DFT (r2SCAN) gives an O atom (bonded to 3 In and 1 Zn; 3.40 Å from the defect) at an O vacancy holding one H (charge -1; as H on metal; the missing O was bonded to 3 In and 1 Ga; nearest metals Ga at 1.6 Å, In at 1.8 Å, In at 2.3 Å, In at 2.7 Å and In at 3.4 Å) in a-InGaZnO (In:Ga:Zn = 3:1:1) (remark: not checked against measurements; a learned potential made the glass; metals trap two of the electrons, and in HSE06 such forms are almost never as stable as charge +1; without the cell's charged background, about 0.2 eV higher per unit of positive charge; with the core hole its sign may differ) an O 1s binding energy shift in the initial-state approximation, relative to the O mean in the pristine film of 0.22 eV and an initial-state contribution to the O 1s binding energy shift, referenced to the same atom with no defect present of -0.02 eV.

DFT (r2SCAN) predicts that an O atom (bonded to 2 In and 1 Ga; to 3 In and 1 Ga without the defect; 1.73 Å from the defect) at interstitial H (charge -1; as a hydroxyl; nearest metals Ga at 2.4 Å, In at 2.5 Å, Ga at 2.7 Å, Zn at 2.7 Å and In at 2.7 Å) in a-InGaZnO (In:Ga:Zn = 2:1:1) (remark: not checked against measurements; a learned potential made the glass; metals trap two of the electrons, and in HSE06 such forms are almost never as stable as charge +1; includes a lasting rearrangement of the glass; without the cell's charged background, about 0.2 eV higher per unit of positive charge; with the core hole its sign may differ) has an O 1s binding energy shift in the initial-state approximation, relative to the O mean in the pristine film of 0.23 eV and an initial-state contribution to the O 1s binding energy shift, referenced to the same atom with no defect present of -0.04 eV.

DFT (r2SCAN) predicts that an O atom (bonded to 1 Ga and 2 Zn; 2.95 Å from the defect) at an O vacancy (charge +2; the missing O was bonded to 2 Ga and 2 Zn; nearest metals Ga at 2.2 Å, Zn at 2.4 Å, Ga at 2.4 Å, Zn at 2.7 Å and Zn at 2.8 Å) in amorphous gallium-zinc oxide (2:1 Ga:Zn) (remark: not checked against measurements; a learned potential made the glass; without the cell's charged background, about 0.2 eV higher per unit of positive charge; with the core hole its sign may differ) has an O 1s binding energy shift in the initial-state approximation, relative to the O mean in the pristine film of 0.10 eV and an initial-state contribution to the O 1s binding energy shift, referenced to the same atom with no defect present of 0.35 eV.

DFT (r2SCAN) predicts that an O atom (bonded to 2 In and 2 Ga; 3.41 Å from the defect) at interstitial H (charge -1; as H on metal; nearest metals Zn at 1.7 Å, Zn at 1.8 Å, Ga at 3.1 Å, Zn at 3.1 Å and Ga at 3.2 Å) in amorphous In-Ga-Zn oxide (In:Ga:Zn = 3:2:1) (remark: not checked against measurements; a learned potential made the glass; usually not the lowest form at this charge; without the cell's charged background, about 0.2 eV higher per unit of positive charge; with the core hole its sign may differ) has an O 1s binding energy shift in the initial-state approximation, relative to the O mean in the pristine film of 0.30 eV and an initial-state contribution to the O 1s binding energy shift, referenced to the same atom with no defect present of 0.06 eV.

DFT (r2SCAN) gives an O atom (bonded to 3 Ga; 3.43 Å from the defect) at an O vacancy (charge +2; the missing O was bonded to 3 Ga; nearest metals Ga at 1.9 Å, Ga at 1.9 Å, Ga at 2.0 Å, Ga at 3.1 Å and Ga at 3.2 Å) in amorphous Ga2O3 (remark: not checked against measurements; a learned potential made the glass; without the cell's charged background, about 0.2 eV higher per unit of positive charge; with the core hole its sign may differ) an O 1s binding energy shift in the initial-state approximation, relative to the O mean in the pristine film of 0.54 eV and an initial-state contribution to the O 1s binding energy shift, referenced to the same atom with no defect present of 0.10 eV.

DFT (r2SCAN) predicts that an O atom (bonded to 1 In, 1 Ga and 1 Zn; 3.19 Å from the defect) at an O vacancy holding one H (charge -1; as H on metal; the missing O was bonded to 2 In, 1 Ga and 1 Zn; nearest metals Ga at 2.1 Å, In at 2.2 Å, Zn at 2.2 Å, In at 2.4 Å and Zn at 3.2 Å) in a-InGaZnO (In:Ga:Zn = 1:3:2) (remark: not checked against measurements; a learned potential made the glass; it may ionize in a larger cell; metals trap two of the electrons, and in HSE06 such forms are almost never as stable as charge +1; without the cell's charged background, about 0.2 eV higher per unit of positive charge; with the core hole its sign may differ) has an O 1s binding energy shift in the initial-state approximation, relative to the O mean in the pristine film of -0.52 eV and an initial-state contribution to the O 1s binding energy shift, referenced to the same atom with no defect present of -0.18 eV.

DFT (r2SCAN) predicts that an O atom (bonded to 4 In; 3.47 Å from the defect) at an O vacancy holding one H (charge -1; as H on metal; the missing O was bonded to 3 In and 1 Ga; nearest metals In at 2.1 Å, In at 2.2 Å, Ga at 2.5 Å, In at 2.7 Å and In at 3.6 Å) in amorphous indium-gallium oxide (3:1 In:Ga) (remark: not checked against measurements; a learned potential made the glass; it may ionize in a larger cell; metals trap two of the electrons, and in HSE06 such forms are almost never as stable as charge +1; without the cell's charged background, about 0.2 eV higher per unit of positive charge; with the core hole its sign may differ) has an O 1s binding energy shift in the initial-state approximation, relative to the O mean in the pristine film of -0.01 eV and an initial-state contribution to the O 1s binding energy shift, referenced to the same atom with no defect present of -0.10 eV.

DFT (r2SCAN) predicts that an O atom (bonded to 2 Ga and 1 Zn; 2.57 Å from the defect) at interstitial H (charge -1; as H on metal; nearest metals Ga at 1.7 Å, Zn at 1.8 Å, Ga at 2.7 Å, Ga at 3.1 Å and In at 3.2 Å) in a-InGaZnO (In:Ga:Zn = 2:3:1) (remark: not checked against measurements; a learned potential made the glass; usually not the lowest form at this charge; without the cell's charged background, about 0.2 eV higher per unit of positive charge; with the core hole its sign may differ) has an O 1s binding energy shift in the initial-state approximation, relative to the O mean in the pristine film of 0.03 eV and an initial-state contribution to the O 1s binding energy shift, referenced to the same atom with no defect present of -0.15 eV.

DFT (r2SCAN) predicts that an O atom (bonded to 1 In, 1 Ga and 2 Zn; 3.72 Å from the defect) at interstitial H (charge -1; as H on metal; nearest metals Zn at 1.6 Å, In at 2.0 Å, Zn at 2.4 Å, Zn at 2.6 Å and Zn at 3.2 Å) in a-InGaZnO (In:Ga:Zn = 5:1:6) (remark: not checked against measurements; a learned potential made the glass; usually not the lowest form at this charge; includes a lasting rearrangement of the glass; without the cell's charged background, about 0.2 eV higher per unit of positive charge; with the core hole its sign may differ) has an O 1s binding energy shift in the initial-state approximation, relative to the O mean in the pristine film of -0.21 eV and an initial-state contribution to the O 1s binding energy shift, referenced to the same atom with no defect present of -0.05 eV.

DFT (r2SCAN) gives an O atom (bonded to 1 In, 2 Ga and 1 Zn; 2.90 Å from the defect) at an O vacancy holding one H (charge +1; as H on metal; the missing O was bonded to 1 In, 1 Ga and 1 Zn; nearest metals Ga at 1.9 Å, In at 2.2 Å, Zn at 2.2 Å, Ga at 3.4 Å and Ga at 3.6 Å) in amorphous In-Ga-Zn oxide (In:Ga:Zn = 1:4:1) (remark: not checked against measurements; a learned potential made the glass; without the cell's charged background, about 0.2 eV higher per unit of positive charge; with the core hole its sign may differ) an O 1s binding energy shift in the initial-state approximation, relative to the O mean in the pristine film of 0.82 eV and an initial-state contribution to the O 1s binding energy shift, referenced to the same atom with no defect present of 0.25 eV.

DFT (r2SCAN) gives an O atom (bonded to 1 In, 2 Ga and 1 Zn; 2.48 Å from the defect) at an O vacancy holding one H (charge -1; as H on metal; the missing O was bonded to 1 In, 1 Ga and 1 Zn; nearest metals Ga at 1.7 Å, Zn at 1.7 Å, In at 2.4 Å, Ga at 2.6 Å and In at 2.9 Å) in amorphous InGaZnO4 (remark: not checked against measurements; a learned potential made the glass; it may ionize in a larger cell; metals trap two of the electrons, and in HSE06 such forms are almost never as stable as charge +1; without the cell's charged background, about 0.2 eV higher per unit of positive charge; with the core hole its sign may differ) an O 1s binding energy shift in the initial-state approximation, relative to the O mean in the pristine film of -0.27 eV and an initial-state contribution to the O 1s binding energy shift, referenced to the same atom with no defect present of -0.23 eV.

DFT (r2SCAN) gives an O atom (bonded to 4 In; to 3 In without the defect; 3.56 Å from the defect) at interstitial H (charge +1; as a hydroxyl; nearest metals In at 2.6 Å, In at 2.7 Å, In at 2.8 Å, In at 2.9 Å and In at 3.0 Å) in amorphous indium-zinc oxide (2:1 In:Zn) (remark: not checked against measurements; a learned potential made the glass; without the cell's charged background, about 0.2 eV higher per unit of positive charge; with the core hole its sign may differ) an O 1s binding energy shift in the initial-state approximation, relative to the O mean in the pristine film of 0.07 eV and an initial-state contribution to the O 1s binding energy shift, referenced to the same atom with no defect present of 0.28 eV.

DFT (r2SCAN) gives an O atom (bonded to 2 In, 1 Ga and 1 Zn; 3.42 Å from the defect) at an O vacancy (charge +2; the missing O was bonded to 3 In and 1 Zn; nearest metals Zn at 2.1 Å, In at 2.2 Å, In at 2.4 Å, In at 2.6 Å and In at 3.5 Å) in a-InGaZnO (In:Ga:Zn = 2:1:3) (remark: not checked against measurements; a learned potential made the glass; includes a lasting rearrangement of the glass; without the cell's charged background, about 0.2 eV higher per unit of positive charge; with the core hole its sign may differ) an O 1s binding energy shift in the initial-state approximation, relative to the O mean in the pristine film of 0.76 eV and an initial-state contribution to the O 1s binding energy shift, referenced to the same atom with no defect present of 0.07 eV.

DFT (r2SCAN) predicts that an O atom (bonded to 3 In and 1 Ga; 2.57 Å from the defect) at an O vacancy holding one H (charge -1; as H on metal; the missing O was bonded to 2 In and 1 Ga; nearest metals In at 1.6 Å, Ga at 1.8 Å, In at 2.2 Å, In at 3.5 Å and In at 3.5 Å) in amorphous indium-gallium oxide (2:1 In:Ga) (remark: not checked against measurements; a learned potential made the glass; it may ionize in a larger cell; metals trap two of the electrons, and in HSE06 such forms are almost never as stable as charge +1; without the cell's charged background, about 0.2 eV higher per unit of positive charge; with the core hole its sign may differ) has an O 1s binding energy shift in the initial-state approximation, relative to the O mean in the pristine film of 0.40 eV and an initial-state contribution to the O 1s binding energy shift, referenced to the same atom with no defect present of 0.05 eV.

DFT (r2SCAN) predicts that an O atom (bonded to 1 Ga and 2 Zn; 2.47 Å from the defect) at interstitial H (charge -1; as H on metal; nearest metals In at 1.8 Å, Zn at 1.9 Å, Zn at 2.5 Å, Zn at 3.0 Å and Zn at 3.0 Å) in a-InGaZnO (In:Ga:Zn = 1:3:6) (remark: not checked against measurements; a learned potential made the glass; usually not the lowest form at this charge; without the cell's charged background, about 0.2 eV higher per unit of positive charge; with the core hole its sign may differ) has an O 1s binding energy shift in the initial-state approximation, relative to the O mean in the pristine film of -0.60 eV and an initial-state contribution to the O 1s binding energy shift, referenced to the same atom with no defect present of -0.26 eV.

DFT (r2SCAN) gives an O atom (bonded to 1 In, 1 Ga and 2 Zn; 2.83 Å from the defect) at an O vacancy holding one H (charge -1; as H on metal; the missing O was bonded to 1 In, 1 Ga and 1 Zn; nearest metals Ga at 1.5 Å, Zn at 1.9 Å, In at 2.0 Å, Zn at 3.4 Å and Zn at 3.7 Å) in a-InGaZnO (In:Ga:Zn = 2:1:2) (remark: not checked against measurements; a learned potential made the glass; it may ionize in a larger cell; metals trap two of the electrons, and in HSE06 such forms are almost never as stable as charge +1; without the cell's charged background, about 0.2 eV higher per unit of positive charge; with the core hole its sign may differ) an O 1s binding energy shift in the initial-state approximation, relative to the O mean in the pristine film of 0.36 eV and an initial-state contribution to the O 1s binding energy shift, referenced to the same atom with no defect present of 0.15 eV.

DFT (r2SCAN) predicts that an O atom (bonded to 2 Ga and 1 Zn; 3.35 Å from the defect) at an O vacancy (charge +2; the missing O was bonded to 1 Ga and 2 Zn; nearest metals Zn at 2.5 Å, Zn at 2.5 Å, Ga at 2.8 Å, Ga at 3.1 Å and Ga at 3.4 Å) in amorphous Ga-Zn oxide (Ga:Zn = 1:1) (remark: not checked against measurements; a learned potential made the glass; includes a lasting rearrangement of the glass; without the cell's charged background, about 0.2 eV higher per unit of positive charge; with the core hole its sign may differ) has an O 1s binding energy shift in the initial-state approximation, relative to the O mean in the pristine film of -0.30 eV and an initial-state contribution to the O 1s binding energy shift, referenced to the same atom with no defect present of -0.01 eV.

DFT (r2SCAN) predicts that an O atom (bonded to 3 In and 1 Ga; 3.25 Å from the defect) at an O vacancy holding one H (charge +1; as H on metal; the missing O was bonded to 2 In and 2 Ga; nearest metals Ga at 2.1 Å, In at 2.2 Å, Ga at 2.4 Å, In at 2.9 Å and In at 3.4 Å) in amorphous indium-gallium oxide (1:1 In:Ga) (remark: not checked against measurements; a learned potential made the glass; the structure isn't a minimum in HSE06; without the cell's charged background, about 0.2 eV higher per unit of positive charge; with the core hole its sign may differ) has an O 1s binding energy shift in the initial-state approximation, relative to the O mean in the pristine film of 0.56 eV and an initial-state contribution to the O 1s binding energy shift, referenced to the same atom with no defect present of 0.38 eV.

DFT (r2SCAN) predicts that an O atom (bonded to 3 In and 1 Ga; 3.62 Å from the defect) at an O vacancy (charge 0; the missing O was bonded to 3 In and 1 Zn; nearest metals In at 1.9 Å, In at 2.2 Å, Zn at 2.5 Å, In at 2.6 Å and Ga at 3.2 Å) in amorphous In-Ga-Zn oxide (In:Ga:Zn = 4:1:1) (remark: not checked against measurements; a learned potential made the glass; with the core hole its sign may differ) has an O 1s binding energy shift in the initial-state approximation, relative to the O mean in the pristine film of 0.28 eV and an initial-state contribution to the O 1s binding energy shift, referenced to the same atom with no defect present of -0.14 eV.

DFT (r2SCAN) gives an O atom (bonded to 3 In and 1 Zn; 3.97 Å from the defect) at an O vacancy holding one H (charge +1; as H on metal; the missing O was bonded to 4 In; nearest metals In at 2.1 Å, In at 2.2 Å, In at 2.2 Å, In at 2.4 Å and In at 3.8 Å) in amorphous indium-zinc oxide (5:1 In:Zn) (remark: not checked against measurements; a learned potential made the glass; includes a lasting rearrangement of the glass; without the cell's charged background, about 0.2 eV higher per unit of positive charge; with the core hole its sign may differ) an O 1s binding energy shift in the initial-state approximation, relative to the O mean in the pristine film of 0.21 eV and an initial-state contribution to the O 1s binding energy shift, referenced to the same atom with no defect present of 0.09 eV.

DFT (r2SCAN) predicts that an O atom (bonded to 1 In and 3 Zn; 3.77 Å from the defect) at an O vacancy (charge +2; the missing O was bonded to 4 Zn; nearest metals Zn at 1.8 Å, Zn at 1.9 Å, Zn at 2.0 Å, Zn at 2.1 Å and Zn at 3.0 Å) in amorphous indium-zinc oxide (1:3 In:Zn) (remark: not checked against measurements; a learned potential made the glass; without the cell's charged background, about 0.2 eV higher per unit of positive charge; with the core hole its sign may differ) has an O 1s binding energy shift in the initial-state approximation, relative to the O mean in the pristine film of 0.25 eV and an initial-state contribution to the O 1s binding energy shift, referenced to the same atom with no defect present of 0.52 eV.

DFT (r2SCAN) predicts that an O atom (bonded to 1 Ga and 3 Zn; 3.37 Å from the defect) at an O vacancy (charge +2; the missing O was bonded to 1 Ga and 3 Zn; nearest metals Ga at 1.8 Å, Zn at 2.0 Å, Zn at 2.3 Å, Zn at 2.5 Å and Ga at 2.9 Å) in amorphous In-Ga-Zn oxide (In:Ga:Zn = 1:1:4) (remark: not checked against measurements; a learned potential made the glass; without the cell's charged background, about 0.2 eV higher per unit of positive charge; with the core hole its sign may differ) has an O 1s binding energy shift in the initial-state approximation, relative to the O mean in the pristine film of 0.82 eV and an initial-state contribution to the O 1s binding energy shift, referenced to the same atom with no defect present of 0.20 eV.

DFT (r2SCAN) gives an O atom (bonded to 4 Zn; 3.70 Å from the defect) at interstitial H (charge +1; as a hydroxyl; nearest metals Zn at 2.4 Å, Zn at 2.6 Å, Ga at 2.6 Å, In at 2.8 Å and Ga at 2.8 Å) in amorphous In-Ga-Zn oxide (In:Ga:Zn = 1:1:2) (remark: not checked against measurements; a learned potential made the glass; without the cell's charged background, about 0.2 eV higher per unit of positive charge; with the core hole its sign may differ) an O 1s binding energy shift in the initial-state approximation, relative to the O mean in the pristine film of -0.03 eV and an initial-state contribution to the O 1s binding energy shift, referenced to the same atom with no defect present of 0.20 eV.

DFT (r2SCAN) gives an O atom (neighbours Zn at 1.98 Å (which has 4 O), Zn at 2.05 Å (4 O), Zn at 2.09 Å (5 O), In at 2.33 Å (5 O)) in amorphous indium-zinc oxide (1:2 In:Zn) (sample 5, generated by quenching, no defect introduced) (remark: not checked against measurements; a learned potential made the glass) an O 1s binding energy shift in the initial-state approximation, relative to the O mean in the pristine film of -0.26 eV.

DFT (r2SCAN) gives an O atom (bonded to 3 In and 1 Ga; 2.90 Å from the defect) at an O vacancy holding two H (charge 0; as two H on metals; the missing O was bonded to 2 Ga and 1 Zn; nearest metals Ga at 1.6 Å, Ga at 2.1 Å, Zn at 2.1 Å, Ga at 3.2 Å and In at 3.5 Å) in a-InGaZnO (In:Ga:Zn = 10:1:1) (remark: not checked against measurements; a learned potential made the glass; includes a lasting rearrangement of the glass; with the core hole its sign may differ) an O 1s binding energy shift in the initial-state approximation, relative to the O mean in the pristine film of 0.04 eV and an initial-state contribution to the O 1s binding energy shift, referenced to the same atom with no defect present of 0.23 eV.

DFT (r2SCAN) gives an O atom (bonded to 2 In and 2 Zn; 3.00 Å from the defect) at an O vacancy holding two H (charge +2; as one H on metal and a hydroxyl; the missing O was bonded to 3 In and 1 Zn; nearest metals Zn at 1.8 Å, In at 2.2 Å, In at 2.3 Å, In at 2.8 Å and In at 3.0 Å) in amorphous indium-zinc oxide (1:1 In:Zn) (remark: not checked against measurements; a learned potential made the glass; without the cell's charged background, about 0.2 eV higher per unit of positive charge; with the core hole its sign may differ) an O 1s binding energy shift in the initial-state approximation, relative to the O mean in the pristine film of -0.13 eV and an initial-state contribution to the O 1s binding energy shift, referenced to the same atom with no defect present of 0.00 eV.

DFT (r2SCAN) predicts that an O atom (bonded to 3 Ga; 3.83 Å from the defect) at interstitial H (charge +1; as a hydroxyl; nearest metals Ga at 2.3 Å, Zn at 2.4 Å, Zn at 2.8 Å, Ga at 3.0 Å and Ga at 3.3 Å) in amorphous gallium-zinc oxide (5:1 Ga:Zn) (remark: not checked against measurements; a learned potential made the glass; without the cell's charged background, about 0.2 eV higher per unit of positive charge; with the core hole its sign may differ) has an O 1s binding energy shift in the initial-state approximation, relative to the O mean in the pristine film of 0.12 eV and an initial-state contribution to the O 1s binding energy shift, referenced to the same atom with no defect present of 0.06 eV.

DFT (r2SCAN) predicts that an O atom (bonded to 1 In and 2 Ga; 2.32 Å from the defect) at interstitial H (charge -1; as H on metal; nearest metals Ga at 1.6 Å, Ga at 1.8 Å, Ga at 2.9 Å, Ga at 3.1 Å and In at 3.2 Å) in amorphous indium-gallium oxide (1:2 In:Ga) (remark: not checked against measurements; a learned potential made the glass; usually not the lowest form at this charge; includes a lasting rearrangement of the glass; without the cell's charged background, about 0.2 eV higher per unit of positive charge; with the core hole its sign may differ) has an O 1s binding energy shift in the initial-state approximation, relative to the O mean in the pristine film of 0.25 eV and an initial-state contribution to the O 1s binding energy shift, referenced to the same atom with no defect present of -0.32 eV.

DFT (r2SCAN) gives an O atom (bonded to 2 In, 1 Ga and 1 Zn; 3.25 Å from the defect) at interstitial H (charge -1; as a hydroxyl; nearest metals Zn at 2.6 Å, In at 2.8 Å, Ga at 2.8 Å, In at 2.8 Å and Zn at 2.9 Å) in a-InGaZnO (In:Ga:Zn = 3:1:2) (remark: not checked against measurements; a learned potential made the glass; it may ionize in a larger cell; metals trap two of the electrons, and in HSE06 such forms are almost never as stable as charge +1; without the cell's charged background, about 0.2 eV higher per unit of positive charge; with the core hole its sign may differ) an O 1s binding energy shift in the initial-state approximation, relative to the O mean in the pristine film of -0.19 eV and an initial-state contribution to the O 1s binding energy shift, referenced to the same atom with no defect present of 0.03 eV.

DFT (r2SCAN) predicts that an O atom (bonded to 4 In; 2.87 Å from the defect) at an O vacancy holding two H (charge 0; as two H on metals; the missing O was bonded to 3 In; nearest metals In at 2.2 Å, In at 2.3 Å, In at 2.4 Å, In at 3.2 Å and In at 3.2 Å) in In2O3 with an amorphous structure (remark: not checked against measurements; a learned potential made the glass; with the core hole its sign may differ) has an O 1s binding energy shift in the initial-state approximation, relative to the O mean in the pristine film of 0.13 eV and an initial-state contribution to the O 1s binding energy shift, referenced to the same atom with no defect present of -0.08 eV.

DFT (r2SCAN) predicts that an O atom (bonded to 3 Ga; 3.17 Å from the defect) at an O vacancy (charge 0; the missing O was bonded to 1 In and 2 Ga; nearest metals Ga at 1.3 Å, Ga at 1.4 Å, In at 2.6 Å, Ga at 3.3 Å and In at 3.7 Å) in amorphous indium-gallium oxide (1:5 In:Ga) (remark: not checked against measurements; a learned potential made the glass; with the core hole its sign may differ) has an O 1s binding energy shift in the initial-state approximation, relative to the O mean in the pristine film of 0.07 eV and an initial-state contribution to the O 1s binding energy shift, referenced to the same atom with no defect present of 0.06 eV.